[transition-state theory on optB88-vdW//r2SCAN+rVV10] Si(100)-(2×1) surface with one NH₂ and one H per dimer and all NH₂ groups aligned on one side of the row, tricarbonyl(trimethylenemethane)ruthenium adsorbed on a full inhibitor layer of butanethiol (bound by BuSH + NH2* → C4H9S* + NH3; 3.4 per nm²), less one molecule per cell,, 1.18 nm² cell, gas at 10 Pa (remark: not checked against measurements; with estimated vibrations): log10 of the equilibrium fractional coverage by the intact molecule, ignoring reactions (250 °C) = -6.6
[transition-state theory on r2SCAN+rVV10] clean W(110) surface, tricarbonyl(trimethylenemethane)ruthenium adsorbed on a full inhibitor layer of butanethiol (bound by BuSH → C4H9S* + ½ H2; 6.1 per nm²), less one molecule per cell,, 1.48 nm² cell, gas at 10 Pa (remark: not checked against measurements; the reference layer relaxed to a lower form; with estimated vibrations): log10 of the equilibrium fractional coverage by the intact molecule, ignoring reactions (250 °C) = -8.8
[transition-state theory on r2SCAN+rVV10] clean Ir(111) surface, tetrakis(dimethylamido)hafnium adsorbed, 1.02 nm² cell, gas at 10 Pa: log10 of the equilibrium fractional coverage by the intact molecule, ignoring reactions (250 °C) = 0.0
[transition-state theory on HSE06-D3(BJ)//r2SCAN+rVV10] amorphous SiO2 with 4.1 OH per nm², bis(cyclopentadienyl)nickel adsorbed, 1.45 nm² cell, gas at 10 Pa (remark: not checked against measurements; one patch of a glass that a learned potential made; the slab has a lower form): log10 of the equilibrium fractional coverage by the intact molecule, ignoring reactions (250 °C) = -4.2
[transition-state theory on r2SCAN+rVV10] clean Ru(0001) surface, tricarbonyl(trimethylenemethane)ruthenium adsorbed on a full inhibitor layer of acetone (bound by acetone → C3H5O* + ½ H2; 4.4 per nm²), 1.57 nm² cell, gas at 10 Pa (remark: not checked against measurements; it binds more strongly between the inhibitors; rates may be too high at low temperature; with estimated vibrations): log10 of the equilibrium fractional coverage by the intact molecule, ignoring reactions (250 °C) = -7.5
[transition-state theory on HSE06-D3(BJ)//r2SCAN+rVV10] 4H-SiC(0001) with 1 ML of OH (one atop each surface Si), bis(ethylbenzene)molybdenum adsorbed, 0.98 nm² cell, gas at 10 Pa (remark: not checked against measurements; an electron probably moves on adsorption; on the hexagonally stacked one of this polytype's two terraces): log10 of the equilibrium fractional coverage by the intact molecule, ignoring reactions (250 °C) = -5.9
[transition-state theory on ωB97M-V//r2SCAN+rVV10] amorphous WO3 with 4.1 OH per nm² (a model of tungsten's native oxide), carrying the product of O-H* + Ru(acac)2(CO)2 → O-Ru(acac)(CO)2* + Hacac, H2 adsorbed, 1.46 nm² cell, gas at 10 Pa (remark: not checked against measurements; one patch of a glass that a learned potential made; the precursor's own reaction is doubtful): log10 of the equilibrium fractional coverage by the intact molecule, ignoring reactions (250 °C) = -8.2
[transition-state theory on ωB97M-V//r2SCAN+rVV10] hydroxylated wurtzite ZnO(0001), with 5.6 bridging OH per nm², tricarbonyl(trimethylenemethane)ruthenium adsorbed on a full inhibitor layer of (dimethylamino)trimethylsilane (bound by SiMe3(NMe2) + H* → SiC3H9* + C2H7N; 2.8 per nm²), less one molecule per cell,, 1.44 nm² cell, gas at 10 Pa (remark: not checked against measurements; the polar slab has an unscreened field; with estimated vibrations): log10 of the equilibrium fractional coverage by the intact molecule, ignoring reactions (250 °C) = -5.8
[transition-state theory on rev-vdW-DF2//r2SCAN+rVV10] Ge(100)-(2×1), with one H on each dimer atom, (tert-butyl)phosphine adsorbed, 1.28 nm² cell, gas at 10 Pa (remark: not checked against measurements): log10 of the equilibrium fractional coverage by the intact molecule, ignoring reactions (250 °C) = -9.8
[transition-state theory on optB88-vdW//r2SCAN+rVV10] bare Mo(110), triisobutylaluminium adsorbed on a full inhibitor layer of (dimethylamino)trimethylsilane (bound by SiMe3(NMe2) → SiC5H14N* + ½ H2; 2.0 per nm²), less one molecule per cell,, 1.54 nm² cell, gas at 10 Pa (remark: not checked against measurements; with estimated vibrations): log10 of the equilibrium fractional coverage by the intact molecule, ignoring reactions (250 °C) = 0.0
[transition-state theory on r2SCAN+rVV10] bare Cu(110), tetrakis(dimethylamido)hafnium adsorbed on a full inhibitor layer of aniline (bound by aniline → C6H6N* + ½ H2; 3.7 per nm²), less one molecule per cell,, 1.08 nm² cell, gas at 10 Pa (remark: not checked against measurements; with estimated vibrations): log10 of the equilibrium fractional coverage by the intact molecule, ignoring reactions (250 °C) = -3.1
[transition-state theory on rev-vdW-DF2//r2SCAN+rVV10] bare TiC(100) slab, (cyclopentadienyl)tris(dimethylamido)hafnium adsorbed, 1.21 nm² cell, gas at 10 Pa (remark: not checked against measurements): log10 of the equilibrium fractional coverage by the intact molecule, ignoring reactions (250 °C) = -7.3
[transition-state theory on optB88-vdW//r2SCAN+rVV10] bare TiN(100), bis(acetylacetonato)dicarbonylruthenium adsorbed on a full inhibitor layer of bis(dimethylamino)dimethylsilane (bound by SiMe2(NMe2)2 → SiC4H12N* + C2H6N*; 1.1 per nm²), 1.78 nm² cell, gas at 10 Pa (remark: not checked against measurements; with estimated vibrations): log10 of the equilibrium fractional coverage by the intact molecule, ignoring reactions (250 °C) = -5.1
[transition-state theory on r2SCAN+rVV10] amorphous HfO2 with 6.7 OH per nm², tris(cyclopentadienyl)lanthanum adsorbed on a full inhibitor layer of butanethiol (bound by BuSH + OH* → C4H9S* + H2O; 3.3 per nm²), less one molecule per cell,, 1.19 nm² cell, gas at 10 Pa (remark: not checked against measurements; one patch of a glass that a learned potential made; with estimated vibrations): log10 of the equilibrium fractional coverage by the intact molecule, ignoring reactions (250 °C) = -1.1
[transition-state theory on optB88-vdW//r2SCAN+rVV10] OH-terminated amorphous Al₂O₃ (7.2 OH nm⁻²), bis(acetylacetonato)dioxomolybdenum adsorbed on a full inhibitor layer of aniline (bound by aniline + OH* → C6H6N* + H2O; 4.5 per nm²), less one molecule per cell,, 1.11 nm² cell, gas at 10 Pa (remark: not checked against measurements; crowded by its periodic images; one patch of a glass that a learned potential made; the slab has a lower form; with estimated vibrations): log10 of the equilibrium fractional coverage by the intact molecule, ignoring reactions (250 °C) = -4.8
[transition-state theory on ωB97M-V//r2SCAN+rVV10] β-Si₃N₄(0001) surface terminated with 6.0 Si-H and 6.0 NH groups per nm², tricarbonyl(2,3-dimethylbutadiene)ruthenium adsorbed, 1.50 nm² cell, gas at 10 Pa (remark: not checked against measurements): log10 of the equilibrium fractional coverage by the intact molecule, ignoring reactions (250 °C) = -8.2
[transition-state theory on r2SCAN+rVV10] bare cubic TaN(100), distorted, tetrakis(dimethylamido)hafnium adsorbed on a full inhibitor layer of aniline (bound by aniline → C6H6N* + ½ H2; 3.9 per nm²), 1.54 nm² cell, gas at 10 Pa (remark: not checked against measurements; its electronic state is in doubt; the ideal slab's distortion is peculiar to this cell; with estimated vibrations): log10 of the equilibrium fractional coverage by the intact molecule, ignoring reactions (250 °C) = -8.2
[transition-state theory on optB88-vdW//r2SCAN+rVV10] amorphous MoO3 with 4.1 OH per nm² (a model of molybdenum's native oxide), carrying the product of O-H* + Ru(EtCp)2 → O-Ru(EtCp)* + EtCpH, H2 adsorbed, 1.46 nm² cell, gas at 10 Pa (remark: not checked against measurements; one patch of a glass that a learned potential made; the reference surface relaxed to a lower form): log10 of the equilibrium fractional coverage by the intact molecule, ignoring reactions (250 °C) = -6.9
[transition-state theory on r2SCAN+rVV10] clean Pt(111) surface, HfCl4 adsorbed on a full inhibitor layer of butylphosphonic acid (bound by BuPO3H2 → PC4H10O3* + ½ H2; 4.8 per nm²), 1.67 nm² cell, gas at 10 Pa (remark: not checked against measurements; with estimated vibrations): log10 of the equilibrium fractional coverage by the intact molecule, ignoring reactions (250 °C) = -4.3
[transition-state theory on optB88-vdW//r2SCAN+rVV10] clean CoSi₂(111) terminated by a Si-Co-Si trilayer, tricarbonyl(trimethylenemethane)ruthenium adsorbed on a full inhibitor layer of aniline (bound by aniline → C6H6N* + H*; 3.6 per nm²), 1.10 nm² cell, gas at 10 Pa (remark: not checked against measurements; with estimated vibrations): log10 of the equilibrium fractional coverage by the intact molecule, ignoring reactions (250 °C) = -7.0